Calculated properties

According to r²SCAN, MoIr₂Ge₃ (Pmc2₁, No. 26) has a volume of 16 Å^3/atom.

According to r²SCAN, MgNi₂Al₉ (I4₁/amd, No. 141) has a volume of 16 Å^3/atom.

According to r²SCAN, Ti₂VZn₂ (C2/m, No. 12) has a volume of 15 Å^3/atom.

At the r²SCAN level, BaSrPt2Ga2 (P-3m1) shows a volume of 25 Å^3/atom.

At the r2SCAN+rVV10 level, Ba4SbAsCl2 (P2/m) shows a volume of 38 Å^3/atom.

At the r2SCAN+rVV10 level, La₄P₃F (Cmmm, No. 65) shows a volume of 25 Å^3/atom.

At the r²SCAN level, Ga3Ge (P4/mmm) shows a volume of 18 Å^3/atom.

According to r²SCAN, TaNbIr₂ (P4/mmm, No. 123) has a volume of 16 Å^3/atom.

At the r2SCAN+rVV10 level, Tl₃Sc₃NpSe₈ (R3̄m, No. 166) shows a volume of 28 Å^3/atom.

According to r²SCAN, LaCmV₂O₈ (I4̄m2, No. 119) has a volume of 15 Å^3/atom.

According to r2SCAN+rVV10, K₃Ce₂PuTe₆ (C2/m, No. 12) has a volume of 37 Å^3/atom.

According to r²SCAN, NiAu₂Zn₄ (I4/mmm, No. 139) has a volume of 15 Å^3/atom.

At the r²SCAN level, Ni₂Ru₂Rh₇ (P1̄, No. 2) shows a volume of 13 Å^3/atom.

At the r2SCAN+U level, MgNiVO(PO₄)₂ (Pnma, No. 62) shows a volume of 11 Å^3/atom.

At the r²SCAN level, Sr₂Ca₆P (Fm3̄m, No. 225) shows a volume of 42 Å^3/atom.

At the r²SCAN level, Au2ZnAl6 (Immm) shows a volume of 18 Å^3/atom.

At the r²SCAN level, Zr₄NbZn₃ (P4/mmm, No. 123) shows a volume of 19 Å^3/atom.

According to r2SCAN+rVV10, Ca₂GaBiP (P2₁/m, No. 11) has a volume of 27 Å^3/atom.

At the r²SCAN level, Rb₂CuZnF₆ (P4/mmm, No. 123) shows a volume of 14 Å^3/atom.

At the r2SCAN+U level, YNp₂O₆ (P1̄, No. 2) shows a volume of 13 Å^3/atom.

According to r²SCAN, Ba₂Pd₄InGa₃ (P4̄m2, No. 115) has a volume of 22 Å^3/atom.

At the r²SCAN level, Hf₃Zr₃In₂ (Pmmm, No. 47) shows a volume of 22 Å^3/atom.

At the r²SCAN level, LiGdCr₂O₈ (I4̄m2, No. 119) shows a volume of 13 Å^3/atom.

According to r²SCAN, BaMg₆Au₃ (P2₁/m, No. 11) has a volume of 24 Å^3/atom.